First-principles data

Formula  Symmetry  Functional  Result
Zr2CoAl3  R-3m  DFT-r2SCAN  per-atom electron population of the occupied Zr(4d) states 3.1; band center ε_4d − E_F of occupied Zr states -1.65 eV; per-atom electron population of the occupied Co(3d) states 7.8; band center ε_3d − E_F of occupied Co states -2.20 eV; per-atom electron population of the occupied Al(3p) states 2.4; band center ε_3p − E_F of occupied Al states -3.15 eV
barium platinum phosphide (Ba4Pt5P5)  #63  DFT-r2SCAN  per-atom electron population of the occupied Ba(5p) states 6.0; band center ε_5p − E_F of occupied Ba states -13.17 eV; per-atom electron population of the occupied Pt(5d) states 9.1; band center ε_5d − E_F of occupied Pt states -3.25 eV; per-atom electron population of the occupied P(3p) states 4.0; band center ε_3p − E_F of occupied P states -3.63 eV
Y2CuGa  P4/mmm  DFT-r2SCAN  per-atom electron population of the occupied Ga(4p) states 2.5; band center ε_4p − E_F of occupied Ga states -1.95 eV
BaCu(SeO3)2  #15  DFT-r2SCAN  per-atom electron population of the occupied O(2p) states 5.0; occupied O 2p band center relative to the valence band maximum -3.08 eV
C20H10F8N2  #4  r2SCAN+rVV10  per-atom electron population of the occupied C(2p) states 2.5; occupied C 2p band center relative to the valence band maximum -6.02 eV; per-atom electron population of the occupied H(1s) states 0.6; occupied H 1s band center relative to the valence band maximum -6.95 eV; per-atom electron population of the occupied N(2p) states 4.1; occupied N 2p band center relative to the valence band maximum -6.09 eV
CuTi2O2(PO4)2  #14  r2SCAN+U  per-atom electron population of the occupied Cu(3d) states 9.2; occupied Cu 3d band center relative to the valence band maximum -3.01 eV; per-atom electron population of the occupied Ti(3d) states 1.9; occupied Ti 3d band center relative to the valence band maximum -3.31 eV; per-atom electron population of the occupied P(3p) states 1.0; occupied P 3p band center relative to the valence band maximum -5.46 eV
lanthanum bismuth arsenide (La8Bi3As3)  #5  r2SCAN+rVV10  per-atom electron population of the occupied La(5d) states 2.1; per-atom electron population of the occupied La(4f) states 0.2; band center ε_4f − E_F of occupied La states -1.70 eV; per-atom electron population of the occupied Bi(6s) states 1.5; band center ε_6s − E_F of occupied Bi states -10.88 eV; per-atom electron population of the occupied Bi(6p) states 3.6
half-Heusler TiPdSb  -  DFT-r2SCAN  per-atom electron population of the occupied Ti(3d) states 2.8; band center ε_3d − E_F of occupied Ti states -2.27 eV; per-atom electron population of the occupied Pd(4d) states 9.3; band center ε_4d − E_F of occupied Pd states -4.78 eV; per-atom electron population of the occupied Sb(5s) states 1.6; band center ε_5s − E_F of occupied Sb states -10.80 eV
Gd4NiO4Se4  #12  DFT-r2SCAN  per-atom electron population of the occupied O(2p) states 4.9; occupied O 2p band center relative to the valence band maximum -3.93 eV; per-atom electron population of the occupied Se(4p) states 4.5; occupied Se 4p band center relative to the valence band maximum -2.69 eV
La2MgPd2 intermetallic  #127  DFT-r2SCAN  per-atom electron population of the occupied La(5d) states 2.3; band center ε_5d − E_F of occupied La states -2.04 eV; per-atom electron population of the occupied La(4f) states 0.2; band center ε_4f − E_F of occupied La states -2.10 eV; per-atom electron population of the occupied Pd(4d) states 9.3; band center ε_4d − E_F of occupied Pd states -3.34 eV
potassium barium oxide (K6BaO4)  #186  DFT-r2SCAN  per-atom electron population of the occupied K(3p) states 6.0; occupied K 3p band center relative to the valence band maximum -13.57 eV; per-atom electron population of the occupied Ba(5p) states 5.9; occupied Ba 5p band center relative to the valence band maximum -10.67 eV; per-atom electron population of the occupied O(2p) states 5.4; occupied O 2p band center relative to the valence band maximum -0.57 eV
Na5Cr(PO4)2F2  #147  r2SCAN+U  per-atom electron population of the occupied Cr(3d) states 4.0; occupied Cr 3d band center relative to the valence band maximum -2.33 eV; per-atom electron population of the occupied P(3p) states 1.1; occupied P 3p band center relative to the valence band maximum -5.24 eV; per-atom electron population of the occupied O(2p) states 5.1; occupied O 2p band center relative to the valence band maximum -3.01 eV
Cu3Bi  P-3m1  r2SCAN+rVV10  per-atom electron population of the occupied Cu(3d) states 9.8; band center ε_3d − E_F of occupied Cu states -3.11 eV; per-atom electron population of the occupied Bi(6s) states 1.9; band center ε_6s − E_F of occupied Bi states -10.90 eV; per-atom electron population of the occupied Bi(6p) states 3.4; band center ε_6p − E_F of occupied Bi states -2.95 eV
Ca2Au3InAl4  P-4m2  DFT-r2SCAN  per-atom electron population of the occupied Al(3p) states 2.5; band center ε_3p − E_F of occupied Al states -3.09 eV
strontium arsenide (Sr2As)  #225  r2SCAN+rVV10  per-atom electron population of the occupied As(4s) states 1.8; band center ε_4s − E_F of occupied As states -10.91 eV; per-atom electron population of the occupied As(4p) states 4.9; band center ε_4p − E_F of occupied As states -2.90 eV
Li3Mg2SbS6  #12  DFT-r2SCAN  per-atom electron population of the occupied Sb(5s) states 1.4; occupied Sb 5s band center relative to the valence band maximum -9.96 eV; per-atom electron population of the occupied Sb(5p) states 2.4; per-atom electron population of the occupied S(3p) states 5.1; occupied S 3p band center relative to the valence band maximum -1.79 eV
ZnMo2O4  P-1  r2SCAN+U  per-atom electron population of the occupied Zn(3d) states 9.9; occupied Zn 3d band center relative to the valence band maximum -6.68 eV; per-atom electron population of the occupied Mo(4d) states 3.9; occupied Mo 4d band center relative to the valence band maximum -3.90 eV; per-atom electron population of the occupied O(2p) states 5.0; occupied O 2p band center relative to the valence band maximum -4.94 eV
yttrium gallium germanide (Y3Ga4Ge2)  #189  DFT-r2SCAN  per-atom electron population of the occupied Y(4d) states 2.2; band center ε_4d − E_F of occupied Y states -2.63 eV; per-atom electron population of the occupied Ga(4s) states 1.1; band center ε_4s − E_F of occupied Ga states -6.64 eV; per-atom electron population of the occupied Ga(4p) states 2.0; band center ε_4p − E_F of occupied Ga states -3.74 eV
Ba3Pd7Au2 intermetallic  #166  DFT-r2SCAN  per-atom electron population of the occupied Ba(5p) states 6.0; band center ε_5p − E_F of occupied Ba states -13.41 eV; per-atom electron population of the occupied Pd(4d) states 9.5; band center ε_4d − E_F of occupied Pd states -2.26 eV; per-atom electron population of the occupied Au(5d) states 9.8; band center ε_5d − E_F of occupied Au states -4.14 eV
cubic K2Sn2O3  -  DFT-r2SCAN  per-atom electron population of the occupied O(2p) states 5.1; occupied O 2p band center relative to the valence band maximum -3.68 eV
Rb2ThI5Cl  I4mm  r2SCAN+rVV10  per-atom electron population of the occupied Rb(4p) states 6.0; occupied Rb 4p band center relative to the valence band maximum -10.49 eV; per-atom electron population of the occupied Th(6d) states 2.3; per-atom electron population of the occupied Th(5f) states 0.7; occupied Th 5f band center relative to the valence band maximum -1.11 eV; per-atom electron population of the occupied I(5p) states 5.4
Ti4Nb3Mo4 intermetallic  #12  DFT-r2SCAN  per-atom electron population of the occupied Ti(3d) states 2.8; band center ε_3d − E_F of occupied Ti states -1.40 eV; per-atom electron population of the occupied Nb(4d) states 4.3; band center ε_4d − E_F of occupied Nb states -1.95 eV; per-atom electron population of the occupied Mo(4d) states 5.4; band center ε_4d − E_F of occupied Mo states -1.93 eV
Ca2Au3Zn4In  P-4m2  DFT-r2SCAN  per-atom electron population of the occupied In(5p) states 3.1; band center ε_5p − E_F of occupied In states -2.98 eV
Na3YSc2Se6  C2/m  DFT-r2SCAN  per-atom electron population of the occupied Y(4d) states 1.8; per-atom electron population of the occupied Sc(3d) states 1.6; per-atom electron population of the occupied Se(4p) states 4.9; occupied Se 4p band center relative to the valence band maximum -1.92 eV
TiNbCrMn intermetallic  #216  DFT-r2SCAN  per-atom electron population of the occupied Mn(3d) states 5.9; band center ε_3d − E_F of occupied Mn states -1.69 eV
In2PaCl6  P21/c  r2SCAN+rVV10  per-atom electron population of the occupied Cl(3p) states 5.3; occupied Cl 3p band center relative to the valence band maximum -4.21 eV
Sc3Ni7Cu2 intermetallic  #166  DFT-r2SCAN  per-atom electron population of the occupied Sc(3d) states 1.9; band center ε_3d − E_F of occupied Sc states -2.38 eV; per-atom electron population of the occupied Ni(3d) states 8.9; band center ε_3d − E_F of occupied Ni states -1.95 eV; per-atom electron population of the occupied Cu(3d) states 9.7; band center ε_3d − E_F of occupied Cu states -3.36 eV
NdNi9In2 intermetallic  #127  DFT-r2SCAN  per-atom electron population of the occupied In(5p) states 2.5; band center ε_5p − E_F of occupied In states -3.87 eV
NH4Ge3O4(BO4)  #2  DFT-r2SCAN  per-atom electron population of the occupied Ge(4p) states 1.0; occupied Ge 4p band center relative to the valence band maximum -4.41 eV; per-atom electron population of the occupied B(2p) states 1.0; occupied B 2p band center relative to the valence band maximum -4.99 eV; per-atom electron population of the occupied O(2p) states 5.0; occupied O 2p band center relative to the valence band maximum -2.64 eV
bismuth chromium uranium oxide (BiCrUO6)  #163  r2SCAN+U  per-atom electron population of the occupied U(6d) states 1.7; occupied U 6d band center relative to the valence band maximum -4.14 eV; per-atom electron population of the occupied U(5f) states 2.4; occupied U 5f band center relative to the valence band maximum -2.44 eV; per-atom electron population of the occupied O(2p) states 4.7; occupied O 2p band center relative to the valence band maximum -3.00 eV
Sr2Cu4ZnGa3  P-4m2  DFT-r2SCAN  per-atom electron population of the occupied Ga(4p) states 2.9; band center ε_4p − E_F of occupied Ga states -2.30 eV
niobium manganese gallium carbide (Nb2Mn4Ga3C3)  #15  DFT-r2SCAN  per-atom electron population of the occupied Ga(4p) states 2.3; band center ε_4p − E_F of occupied Ga states -3.87 eV; per-atom electron population of the occupied C(2p) states 3.3; band center ε_2p − E_F of occupied C states -4.81 eV